Simulation summary

V2FeNiSn2 (I-42d, #122), neutral Sn-on-vanadium antisite defect, 24-site supercell by GGA-PBEsol => mean outward shift of the defect site's first shell of neighbours 0.059 Å, largest shift of a host atom 0.104 Å
In3Ga2Al3As8 (Cm, #8), neutral Al-on-In antisite defect (site 2 of 3), 48-site supercell by r²SCAN => mean outward shift of the defect site's first shell of neighbours -0.141 Å, largest shift of a host atom 0.152 Å